Simulation summary

According to HISS, a Ge substitutional complexed with the Si self-interstitial (Ge(Si)–Si(i)) in diamond cubic elemental silicon (Fd-3m, #227) (total spin moment of 1 μB in the +1 charge state and 0 μB in the 0 charge state, with a metastable structure in the +1 charge state) (remark: it has rearranged away from the named sites; one charge is never the lowest (negative U); such values missed their lab check) has a vertical emission energy if radiative (electron capture at charge +1) of 0.57 eV, a vertical photoionization energy (electron release from charge 0) of 1.18 eV, a vertical emission energy if radiative (hole capture at charge 0) of 0.24 eV and a vertical photoionization energy (hole release from charge +1) of 0.85 eV.